Simulation summary

formula	method	remark	log10 of the forward rate constant in s⁻¹ (200 °C, per site at unit coverages)	log10 of the forward rate constant in s⁻¹ (300 °C, per site at unit coverages)	log10 of the forward rate constant in s⁻¹ (400 °C, per site at unit coverages)	log10 of the backward rate constant in s⁻¹ (300 °C, per site at unit coverages)
c-[CCHCHCHCHCH]* + O* → c-[CCCHCHCHCH]* + OH* on Ir(100)	harmonic transition-state theory on rev-vdW-DF2	this method missed its lab check on barriers; the barrier may be too low, as DFT didn't follow the whole path	5.7	7.0	7.9	4.1